amorphous form of InGaZnO₄, Zn atom (neighbours O at 1.96, 2.08 and 2.12 Å; H at 1.62 Å; nearest metal Zn at 2.88 Å; 1.62 Å from the defect) at an O vacancy holding one H (charge -1; as H on metal; the missing O was bonded to 1 In, 1 Ga and 1 Zn; nearest metals Ga at 1.4 Å, In at 1.7 Å, Zn at 2.2 Å, Zn at 3.3 Å and In at 3.5 Å) by r2SCAN ΔSCF (remark: not checked against measurements; a learned potential made the glass; metals trap two of the electrons, and in HSE06 such forms are almost never as stable as charge +1; without the cell's charged background, about 0.2 eV higher per unit of positive charge) => Zn 2p core-level binding energy shift relative to the Zn average in the defect-free film 0.04 eV